Computed values

Crystal, Case, Theory, Remark, "εr^S (static, mean)", Lowest eigenvalue of the clamped static dielectric tensor, Intermediate principal static dielectric constant at constant strain, Largest principal static εr at constant strain
P42/nmc ZrO₂ containing 6.25% uncompensated V_O per O site, unstrained Zr₃₂O₆₀ supercell, PBEsol, the same calculation in r2SCAN+rVV10 missed its lab check, 48.0, 20.8, 61.1, 62.0